Task: estimate the r2SCAN meta-GGA result for GaTlF6 (R-3) (remark: without LO-TO splitting).
Answer: top optical phonon 595 cm⁻¹

Task: estimate the HISS result for AgTlSe2 (R-3m) (+2.4% biaxial strain in the (11-20) plane) (remark: doubtful: the cells may differ in a second way, such as a distortion that only some of them made, so their differences needn't come from the stated change; without LO-TO splitting).
Answer: top optical phonon 203 cm⁻¹

Task: estimate the PET-MAD-S 1.6 (machine-learned potential) result for Pb4CdSnSe6 (P-3m1) (remark: without LO-TO splitting).
Answer: top optical phonon 165 cm⁻¹

Q: What does DFT (PBEsol) give for K2ScCl5 (P4/mmm) (remark: without LO-TO splitting)?
A: The top optical phonon is 343 cm⁻¹.